Calculated properties

Q: What does r2SCAN meta-GGA give for YScPt2 in P4/mmm?
A: The bulk modulus B_0 is 134 GPa.

Task: estimate the r2SCAN+rVV10 result for Ca2MnBr6 in R-3.
Answer: bulk modulus B_0 17 GPa

Q: What does MACE-MPA-0 (machine-learned potential) give for TiAg2Al5 in I4/mmm (using the TiCo2Al5 cell parameters)?
A: The bulk modulus B_0 is 225 GPa.

Task: estimate the EAM (force field) result for CoNiCu in P4/nmm.
Answer: bulk modulus B_0 147 GPa